Simulation summary

We ran HSE06 ΔSCF on r2SCAN+rVV10 geometries on a surface In atom (bonded to 3 As, and to Cl of the adsorbate; 0.3 Å below the adsorbate-free surface's top heavy atom) beside the adsorbed product of the step TiCl4 → TiCl3* + Cl* on pristine InAs(110) (coverage 0.64 per nm²) (remark: its lab check passed, but had no case like this; its calibration, in a metal, may not carry over; the product may have lower forms) and found that its core-level In 3d5/2 binding energy (from the vacuum level of the adsorbate-free surface, calibrated to one measured line) is 449.10 eV.
We ran r2SCAN ΔSCF on r2SCAN+rVV10 geometries on an In atom (in Cl2In; bonded to 2 Cl, and to Ta of the surface) of reacted InCl3 (split into Cl2In (on Ta) and Cl (on Ta)) on clean, distorted cubic TaN(100) surface (coverage 0.65 per nm²) (remark: its lab check passed, but had no case like this; the thin slab distorts; the surface is metastable, as it has a lower form; the slab is probably too thin, so it may be 0.4 eV off; its calibration, in a metal, may not carry over; other products may be lower) and found that its core-level In 3d5/2 binding energy (from the Fermi level, calibrated to one measured line) is 444.30 eV.
When a surface In atom (bonded to 5 O, and to N of the adsorbate; 1.1 Å below the adsorbate-free surface's top heavy atom; one of 2 alike) beside the adsorbed product of the step O-H* + Sn(NMe2)4 → O-Sn(NMe2)3* + HNMe2 on bixbyite-phase In<sub>2</sub>O<sub>3</sub>(111) after hydroxylation, with 3.4 OH/nm² in bridging positions (coverage 0.56 per nm²) is calculated with PBEsol ΔSCF on r2SCAN+rVV10 geometries (remark: its lab check passed, but had no case like this; its calibration, in a metal, may not carry over; the product may have lower forms), the core-level In 3d5/2 binding energy (from the vacuum level of the adsorbate-free surface, calibrated to one measured line) is 448.10 eV.
When a surface In atom (bonded to 2 P, and to F and Cl of the adsorbate; 0.7 Å below the adsorbate-free surface's top heavy atom) beside reacted ClF3 (split into Cl (on In and P), 2 × F (on In) and F (on P)) on pristine InP(110) (coverage 0.68 per nm²) is calculated with HSE06 ΔSCF on r2SCAN+rVV10 geometries (remark: its lab check passed, but had no case like this; its calibration, in a metal, may not carry over; other products may be lower), the core-level In 3d5/2 binding energy (from the vacuum level of the adsorbate-free surface, calibrated to one measured line) is 449.90 eV.
We ran r2SCAN ΔSCF on r2SCAN+rVV10 geometries on an In atom (in C2H6InO; bonded to O and C, and to 2 O of the surface) of the adsorbed product of the step O-InEt2* + H2O → O-InEt(OH)* + C2H6 (earlier: InEt3 binds at O-H and loses Et as C2H6) on hydroxylated wurtzite ZnO(0001), with 5.6 bridging OH per nm² (coverage 0.92 per nm²) (remark: its lab check passed, but had no case like this; the slab has an unscreened polarization field; the slab's own field lowers the top's lines by roughly 0.2 eV against the substrate's; its calibration, in a metal, may not carry over; the product may have lower forms) and found that its core-level In 3d5/2 binding energy (from the vacuum level of the adsorbate-free surface, calibrated to one measured line) is 447.75 eV.